Task: estimate the GGA-PBEsol result for YScIn2N4 [P4mm] (remark: doubtful).
Answer: hole effective mass m$_h$* harmonically averaged over directions 0.764 m₀

Task: estimate the GGA-PBE result for NaNCO [R3m].
Answer: hole effective mass m$_h$* harmonically averaged over directions 2.635 m₀

Task: estimate the DFT-LDA result for ordered ZnS$_{0.5}$Te$_{0.5}$ [P3m1].
Answer: hole effective mass m$_h$* harmonically averaged over directions 0.250 m₀

Task: estimate the GLLB-SC result for B$_3$N$_2$P [I$\bar{4}$m2] (remark: doubtful).
Answer: hole effective mass m$_h$* harmonically averaged over directions 0.425 m₀

Q: What does BLYP+D3(BJ) give for hexagonal trisodium antimonide [P6$_3$/mmc]?
A: The hole effective mass m$_h$* harmonically averaged over directions is 0.298 m₀.

Q: What does DFT-LDA give for boron nitride [F$\bar{4}$3m] (ε$_{biax}$ = -2% in the (001) plane)?
A: The hole effective mass m$_h$* harmonically averaged over directions is 0.507 m₀.

Task: estimate the GGA-PBEsol result for MgGeO2 [R-3m].
Answer: hole effective mass m$_h$* harmonically averaged over directions 0.497 m₀

Task: estimate the r²SCAN+D3(BJ) result for zinc-blende ZnSe [F-43m] (+0.75% biaxial strain in the (001) plane).
Answer: hole effective mass m$_h$* harmonically averaged over directions 0.278 m₀, ΔE vs. the undeformed cell 0.715 meV/atom and average in-plane stress (tensile positive) 0.623 GPa
Experiment gives unstrained ZnSe (zincblende, F-43m) a hole mass of 0.6 m_e (300 K).

Q: What does PBE+D3(BJ) give for ZnBa$_2$N$_2$ [I4/mmm] (remark: doubtful)?
A: The hole effective mass m$_h$* harmonically averaged over directions is 0.643 m₀.

Q: What does DFT-LDA give for ScNiSb [F-43m] (on the lattice of LuNiSb) (remark: doubtful: the gap is so narrow that the bands may be inverted)?
A: The hole effective mass m$_h$* harmonically averaged over directions is 0.342 m₀.

Q: What does r²SCAN give for beryllium tungstate [F$\bar{4}$3m] (remark: doubtful)?
A: The hole effective mass m$_h$* harmonically averaged over directions is 2.234 m₀.

Task: estimate the DFT-LDA result for hexagonal lanthanum oxysulphide (ε$_{biax}$ = +2.4% in the (0001) plane, all other strains zero).
Answer: hole effective mass m$_h$* harmonically averaged over directions 1.679 m₀

Q: What does r²SCAN give for zinc-blende AlAs [F-43m] (-2.4% uniaxial strain along [110])?
A: The hole effective mass m$_h$* harmonically averaged over directions is 0.278 m₀, the ΔE vs. the undeformed cell is 5.156 meV/atom and the uniaxial stress (+ tensile, − compressive) is -3.003 GPa.

Q: What does GGA-PBEsol give for ZnBeS$_2$ [P$\bar{4}$m2] (-3.6% uniaxial deformation along [001])?
A: The hole effective mass m$_h$* harmonically averaged over directions is 0.429 m₀, the modulus of rigidity (Hill average) is 46.11 GPa, the E$_{VRH}$ is 118.5 GPa, the C11 is 158.6 GPa and the C12 is 42.49 GPa.

Task: estimate the GGA-PBE result for sulvanite-type copper niobium selenide.
Answer: hole effective mass m$_h$* harmonically averaged over directions 0.661 m₀

Task: estimate the GGA-PBEsol result for MgHgS2 [P-4m2] (-2% biaxial strain in the (001) plane).
Answer: hole effective mass m$_h$* harmonically averaged over directions 0.336 m₀, modulus of rigidity (Hill average) 15.67 GPa, E$_{VRH}$ 43.34 GPa, C11 89.75 GPa and C12 40.31 GPa